1. Zn₂Pd₃Ba [P6/mmm]: r²SCAN ε″ (interband, 0.5 eV) 40, ε″ (interband, 0.75 eV) 21, ε″ (interband, 1 eV) 13, ε″ (interband, 1.25 eV) 13, ε″ (interband, 1.5 eV) 14, ε″ (interband, 2 eV) 16
2. RhRu₃Ca₂Si₄ [P4̄m2]: r²SCAN average interband ε₂ between 800 and 2500 nm 25
3. MnRaF₆ [R3̄m]: r2SCAN+U total magnetic moment per atom 0.38 μ_B/atom
4. VMn2B4 [Immm]: r²SCAN DOS(E_F) 0.25 per eV per atom
5. CsBiHgBr6 [P312]: r2SCAN+rVV10 electric field gradient (EFG) V_zz at cesium nuclei -3.25 ×10²¹ V/m², asymmetry parameter of the electric field gradient at Cs 0.00, magnitude of e²qQ/h at the Cs site 0.270 MHz, highest pure quadrupole resonance frequency of cesium 0.058 MHz, electric field gradient (EFG) V_zz at bismuth nuclei -1.00 ×10²¹ V/m², asymmetry parameter of the electric field gradient at Bi 0.00
6. NaVMoO6 [Cm]: r²SCAN E_form -2.31 eV/atom
7. Ga₃In₂As₃S₃ [Pmm2]: r2SCAN+rVV10 bulk-to-shear modulus ratio 2.01, longitudinal wave velocity 4.02 km s⁻¹, transverse sound velocity 2.20 km s⁻¹, mean acoustic wave velocity 2.45 km s⁻¹, Debye temperature T_D 252 K, minimum lattice thermal conductivity 0.56 W/(m·K)
8. Am₂YO₆ [Immm]: r²SCAN average Bader volume of Y 11.8 Å^3, average Bader volume of Am 14.6 Å^3, average Bader volume of O 12.2 Å^3
9. La2Zn4Al3Ge [P-4m2]: r²SCAN reflectivity at 450 nm 59 %, reflectivity at 550 nm 60 %, reflectivity at 633 nm 61 %, reflectivity at 650 nm 60 %
10. Na3NpO4 [Fmmm]: HSE06 theoretical lowest direct bandgap 3.22 eV
11. Zr3Ag2 [I4/mmm]: r²SCAN orbital-resolved DOS at E_F for Zr 4d (eV⁻¹ per Zr atom) 1.11, orbital-resolved DOS at E_F for Ag 4d (eV⁻¹ per Ag atom) 0.041
12. PtNb₃Ta₄ [P4/mmm]: r²SCAN volume-specific absorption cross-section σ_abs/V of a small sphere in H₂O (400–700 nm) 13 μm²/μm³, volume-specific absorption cross-section σ_abs/V of a small sphere in H₂O (700–1350 nm) 3.8 μm²/μm³
13. Ag₂NaCl₄ [Imma]: r2SCAN+rVV10 plasma frequency 1.97 eV, square root of the mean-square Fermi velocity 2.66 ×10⁵ m/s, ρ_0 × λ 37.3 ×10⁻¹⁶ Ω m², lowest Drude plasma frequency 1.44 eV, maximum plasma frequency 2.71 eV, resistivity scaling figure of merit ρλ for the best axis 21.3 ×10⁻¹⁶ Ω m²
14. In₃ZnAu₂Ca₂ [Cm]: r²SCAN 5p orbital population per In atom (occupied states) 2.7, occupied In 5p band center relative to the Fermi level -2.74 eV
15. Cu₃IrMg₂ [R3̄m]: r²SCAN electric field gradient (EFG) V_zz at magnesium nuclei 1.49 ×10²¹ V/m², asymmetry parameter of the electric field gradient at Mg 0.00, magnitude of e²qQ/h at the Mg site 7.18 MHz, highest pure quadrupole resonance frequency of magnesium 2.15 MHz, electric field gradient (EFG) V_zz at copper nuclei -8.45 ×10²¹ V/m², asymmetry parameter of the electric field gradient at Cu 0.21
16. C12H24CoN18O10 [P-1]: r2SCAN+rVV10 3d orbital population per Co atom (occupied states) 7.2, occupied Co 3d band center relative to the valence band maximum -1.80 eV, 2p orbital population per C atom (occupied states) 1.8, occupied C 2p band center relative to the valence band maximum -6.80 eV, 2p orbital population per O atom (occupied states) 5.0, occupied O 2p band center relative to the valence band maximum -5.31 eV
17. Zn₄NiCo [Cmmm]: r²SCAN avg. Bader charge (Co) -0.31 e, avg. Bader charge (Ni) -0.41 e, avg. Bader charge (Zn) 0.18 e
18. PdRh₃Fe₂ [P4/mmm]: r²SCAN volume-specific absorption cross-section σ_abs/V of a small sphere in H₂O (400–700 nm) 11 μm²/μm³, volume-specific absorption cross-section σ_abs/V of a small sphere in H₂O (700–1350 nm) 3.8 μm²/μm³
19. Mn3GeC [I4/mcm]: r²SCAN shortest Mn–C bond length 1.95 Å, shortest Mn–Ge bond length 2.45 Å
20. Zr3Cu4Ga2 [C2/m]: r²SCAN reflectivity at 450 nm 44 %, reflectivity at 550 nm 47 %, reflectivity at 633 nm 52 %, reflectivity at 650 nm 53 %
21. PdSc₂ [P6̄2m]: r²SCAN unscreened Drude plasma frequency ħω_p 2.44 eV, smallest eigenvalue of the unscreened plasma frequency tensor 1.60 eV, energy of the lowest plasmon mode 12.39 eV, solar absorptance of an opaque sample 50 %, light transmittance τ_v of a 10 nm layer 39 %, spectral width of the indefinite-permittivity range 0.00 eV
22. SmPt4In [F-43m]: r²SCAN avg. Bader charge (Sm) 1.71 e, avg. Bader charge (Pt) -0.60 e, avg. Bader charge (In) 0.69 e
23. ScTiRh4Al2 [P4/mmm]: r²SCAN average Bader volume of Sc 9.2 Å^3, average Bader volume of Ti 8.9 Å^3, average Bader volume of Rh 20.8 Å^3, average Bader volume of Al 6.8 Å^3
24. NiC2N2H4S4 [P21/c]: HSE06 theoretical band gap E_g 3.23 eV